compound, system, theory, remark, IIR per cell (E ⊥ surface) [km/mol]
"SiO2(101) (α-cristobalite, 4.9 single silanols/nm²)", "band of the bend of OH bonded to Si (mixed with the bend of OH bonded to Ru and Si; the higher in wavenumber of 2 such; one mode per cell) at the reacting site after the step O-Ru(C5H5)* + H2O → O-Ru(OH)* + CpH (earlier: RuCp2 binds at O-H and loses Cp as CpH), 1.6 nm² cell", r²SCAN+rVV10, not checked against measurements; the product may have lower forms, 95